crystal & system & theory & remark & result \\
\hline
cyclo[C(CH$_{2}$CH$_{3}$)(O)CHCHCHCH]* → EtCp* + O* on Ir(111) & - & harmonic transition-state theory on rev-vdW-DF2 & this method missed its lab check on barriers & log10 of the forward rate constant in s⁻¹ (200 °C) 3.9; log10 of the forward rate constant in s⁻¹ (300 °C) 5.6; log10 of the forward rate constant in s⁻¹ (400 °C) 6.7; log10 of the backward rate constant in s⁻¹ (300 °C, per site at unit coverages) 1.2 \\
formation of the AlBr⁺/F⁻ ion pair in electron collisions with free AlFBr molecules & - & CCSD(T)//ωB97X-D3(BJ) & not checked against measurements & thermochemical threshold energy at 0 K 10.38 eV \\
interstitial H near the interface of amorphous HfO2 on amorphous Al2O3 & 4.5 Å into the amorphous HfO2 from interface 2, bonded to 1 O at charge +1, bonded to 2 Hf at charge -1 & TASK & one site in one model; a metastable level in HSE06; the H stays a proton, with its electrons on the stack's own atoms; not converged with the cell's size; the same calculation in HSE06 missed its lab check & transition level above valence band of amorphous HfO2 (0/-1) 1.08 eV \\
a-SiO$_{2}$ with 4.1 surface OH sites per nm² & band of the rock of CH3 bonded to Si (mixed with the antisymmetric Si-C stretch of CH3 bonded to Si; the 3rd highest in wavenumber of 3 such; one mode per cell) at the reacting site before the step O-H* + O-SiMe2(NMe2)* → (O)2SiMe2* + HNMe2 (earlier: SiMe2(NMe2)2 binds at O-H and loses NMe2 as HNMe2), simulation cell of 1.5 nm² & rev-vdW-DF2 & not checked against measurements; one small patch, and a learned potential made the glass & infrared intensity (per cell, field normal to the surface) 0.0 km/mol \\